Q: What does AMSET without the carriers' screening of phonons (r²SCAN's bands fitted to HSE06's, with spin-orbit coupling) give for rhombohedral Zn₃Al₂Se₆ (R3)?
A: The share of polar phonons in the pure crystal's scattering of holes at 900 K is 94 %, the ratio of the best axis's peak power factor with holes at 900 K by AMSET to the worst axis's at that doping is 2.0, the peak power factor with holes at 900 K by AMSET along the best axis is 8.9 μW/(cm K²), the conductivity with 10¹⁹ holes per cm³ at 900 K by AMSET is 4 S/cm and the mobility with 10¹⁹ holes per cm³ at 900 K by AMSET is 3 cm²/(V s).

Task: estimate the AMSET without the carriers' screening of phonons (r²SCAN's bands fitted to HSE06's, with spin-orbit coupling) result for orthorhombic TiSnO₄ (Cmmm).
Answer: share of polar phonons in the pure crystal's scattering of holes at 900 K 100 %, ratio of the best axis's peak power factor with holes at 900 K by AMSET to the worst axis's at that doping 1.3, peak power factor with holes at 900 K by AMSET along the best axis 2.3 μW/(cm K²), conductivity with 10¹⁹ holes per cm³ at 900 K by AMSET 2 S/cm and mobility with 10¹⁹ holes per cm³ at 900 K by AMSET 1 cm²/(V s)